| Crystal | Space group | System | Theory | Result |
|---|---|---|---|---|
| tetragonal yttrium oxyfluoride | P4/nmm | sulfur at the fluorine position, in the growth environment that most promotes this defect | r²SCAN with HSE06 band edges | formation energy with Fermi level in mid gap 1.28 eV |
| AgCuCdSnSe4 | I-4 | (001)-oriented surface, top layer a half-occupied layer of AgCd, then 2 Se | r²SCAN+rVV10 | mean surface energy 0.76 J/m²; mean tensile surface stress averaged over directions -0.1 N/m |